C15 W2Zr (100) was studied in r2SCAN meta-GGA, where its work function equals 3.94 eV. La2Te (001) (space group #139) was studied in r2SCAN+rVV10, where its work function equals 2.26 eV.